- NiPd3 (Cmcm): DFT-r2SCAN nearest-neighbour bond length d(Ni–Pd) 2.62 angstrom, minimum Pd–Pd interatomic distance 2.67 angstrom
- MoUB4 (Cmmm, no. 65): DFT-r2SCAN minimum B–B interatomic distance 1.74 angstrom, nearest-neighbour bond length d(Mo–B) 2.35 angstrom, nearest-neighbour bond length d(U–B) 2.68 angstrom
- BaAgGaGe2 (I-4m2): DFT-r2SCAN minimum Ge–Ge interatomic distance 2.54 angstrom, nearest-neighbour bond length d(Ag–Ge) 2.70 angstrom, nearest-neighbour bond length d(Ga–Ge) 2.70 angstrom, nearest-neighbour bond length d(Ba–Ge) 3.52 angstrom
- MgZrNi2 (P4/mmm): DFT-r2SCAN nearest-neighbour bond length d(Zr–Ni) 2.68 angstrom, nearest-neighbour bond length d(Mg–Ni) 2.77 angstrom
- MnTl3Na3Cl8 (R-3m, no. 166): r2SCAN+U+rVV10 nearest-neighbour bond length d(Mn–Cl) 2.57 angstrom, nearest-neighbour bond length d(Na–Cl) 2.77 angstrom, nearest-neighbour bond length d(Tl–Cl) 3.16 angstrom
- CeNCl (P4/nmm, no. 129): DFT-r2SCAN nearest-neighbour bond length d(Ce–N) 2.28 angstrom, nearest-neighbour bond length d(Ce–Cl) 3.14 angstrom
- AgSbF6 (silver(I) hexafluoroantimonate) (R-3, no. 148): DFT-r2SCAN nearest-neighbour bond length d(Sb–F) 1.90 angstrom, nearest-neighbour bond length d(Ag–F) 2.45 angstrom
- Zn5Ag2 (C2/m, no. 12): DFT-r2SCAN nearest-neighbour bond length d(Ag–Zn) 2.71 angstrom, minimum Zn–Zn interatomic distance 2.72 angstrom
- Pd6NiTi2 (Fmmm, no. 69): DFT-r2SCAN nearest-neighbour bond length d(Ti–Pd) 2.52 angstrom, nearest-neighbour bond length d(Ti–Ni) 2.63 angstrom
- MgSO4·5H2O (P-1, no. 2): r2SCAN+rVV10 nearest-neighbour bond length d(H–O) 0.97 angstrom, nearest-neighbour bond length d(S–O) 1.47 angstrom, nearest-neighbour bond length d(Mg–O) 2.02 angstrom
- CoHf4Ge (I422, no. 97): DFT-r2SCAN nearest-neighbour bond length d(Co–Ge) 2.69 angstrom, nearest-neighbour bond length d(Hf–Ge) 2.77 angstrom
- PtIr6W5 (Immm, no. 71): DFT-r2SCAN nearest-neighbour bond length d(W–Ir) 2.71 angstrom, nearest-neighbour bond length d(Ir–Pt) 2.77 angstrom
- TaTiB2 (Amm2, no. 38): DFT-r2SCAN minimum B–B interatomic distance 1.84 angstrom, nearest-neighbour bond length d(Ti–B) 2.37 angstrom, nearest-neighbour bond length d(Ta–B) 2.38 angstrom
- In4Pt2Y5 (Pbam, no. 55): DFT-r2SCAN nearest-neighbour bond length d(Y–Pt) 2.83 angstrom, nearest-neighbour bond length d(Pt–In) 2.93 angstrom, nearest-neighbour bond length d(Y–In) 3.21 angstrom
- CuIr2La2 (Immm, no. 71): DFT-r2SCAN nearest-neighbour bond length d(Ir–Cu) 2.59 angstrom, nearest-neighbour bond length d(La–Ir) 2.96 angstrom
- C12H8N4S (C2/c, no. 15): r2SCAN+rVV10 nearest-neighbour bond length d(C–H) 1.08 angstrom, nearest-neighbour bond length d(C–N) 1.31 angstrom, minimum C–C interatomic distance 1.38 angstrom, nearest-neighbour bond length d(C–S) 1.73 angstrom
- GeSi64 (P-43m, no. 215): DFT-r2SCAN minimum Si–Si interatomic distance 2.34 angstrom, nearest-neighbour bond length d(Ge–Si) 2.50 angstrom
- PdZn3 (I4/mmm): DFT-r2SCAN nearest-neighbour bond length d(Pd–Zn) 2.68 angstrom, minimum Zn–Zn interatomic distance 2.69 angstrom
- IrSr3Ge3 (Cmcm, no. 63): DFT-r2SCAN nearest-neighbour bond length d(Ir–Ge) 2.58 angstrom, minimum Ge–Ge interatomic distance 2.76 angstrom, nearest-neighbour bond length d(Sr–Ge) 3.15 angstrom
- C10H16Ag2Br4N4 (P21/c, no. 14): r2SCAN+rVV10 nearest-neighbour bond length d(C–H) 1.08 angstrom, nearest-neighbour bond length d(C–N) 1.33 angstrom, nearest-neighbour bond length d(H–Br) 2.67 angstrom, nearest-neighbour bond length d(Ag–Br) 2.68 angstrom
- Ga3MgSc (Cmcm, no. 63): DFT-r2SCAN minimum Ga–Ga interatomic distance 2.45 angstrom, nearest-neighbour bond length d(Mg–Ga) 2.78 angstrom, nearest-neighbour bond length d(Sc–Ga) 2.96 angstrom
- C11H9CuIN3O (P-1): r2SCAN+rVV10 nearest-neighbour bond length d(O–H) 0.98 angstrom, nearest-neighbour bond length d(C–H) 1.08 angstrom, nearest-neighbour bond length d(C–N) 1.29 angstrom, minimum C–C interatomic distance 1.38 angstrom, nearest-neighbour bond length d(Cu–N) 2.01 angstrom, nearest-neighbour bond length d(H–I) 2.49 angstrom
- C18H18O5 (C2, no. 5): r2SCAN+rVV10 nearest-neighbour bond length d(C–H) 1.08 angstrom, nearest-neighbour bond length d(C–O) 1.22 angstrom, minimum C–C interatomic distance 1.37 angstrom
- ZnNiCo2C (P4/mmm, no. 123): DFT-r2SCAN nearest-neighbour bond length d(Co–C) 1.87 angstrom, nearest-neighbour bond length d(Ni–C) 1.87 angstrom, nearest-neighbour bond length d(Co–Zn) 2.65 angstrom
- VNb2Si6 (C222, no. 21): DFT-r2SCAN minimum Si–Si interatomic distance 2.50 angstrom, nearest-neighbour bond length d(V–Si) 2.52 angstrom, nearest-neighbour bond length d(Nb–Si) 2.58 angstrom
- VInMgO4 (P4122, no. 91): r2SCAN+U nearest-neighbour bond length d(V–O) 2.00 angstrom, nearest-neighbour bond length d(In–O) 2.06 angstrom, nearest-neighbour bond length d(Mg–O) 2.07 angstrom
- CoW (P63/mmc, no. 194): DFT-r2SCAN minimum Co–Co interatomic distance 2.29 angstrom, nearest-neighbour bond length d(W–Co) 2.42 angstrom, minimum W–W interatomic distance 2.71 angstrom
- HgRb3Cl5 (I4/mcm, no. 140): r2SCAN+rVV10 nearest-neighbour bond length d(Hg–Cl) 2.49 angstrom, nearest-neighbour bond length d(Rb–Cl) 3.16 angstrom
- Cu3Pt4Sb (I4/mmm, no. 139): DFT-r2SCAN nearest-neighbour bond length d(Pt–Cu) 2.64 angstrom, nearest-neighbour bond length d(Pt–Sb) 2.74 angstrom
- Y6IrSi2 (P-62m): DFT-r2SCAN nearest-neighbour bond length d(Y–Ir) 2.92 angstrom, nearest-neighbour bond length d(Y–Si) 2.97 angstrom
- SrAgGa (P63/mmc): DFT-r2SCAN nearest-neighbour bond length d(Ag–Ga) 2.67 angstrom, nearest-neighbour bond length d(Sr–Ag) 3.39 angstrom
- Rb2TeO3 (P-3): DFT-r2SCAN nearest-neighbour bond length d(Te–O) 1.86 angstrom, nearest-neighbour bond length d(Rb–O) 2.84 angstrom